Calculated properties

At the r2SCAN level, ScTa2C3 in Immm shows a formation energy of -0.83 eV per atom.
At the r2SCAN+rVV10 level, Be2AsBr in Pna21 shows a formation energy of -0.42 eV per atom.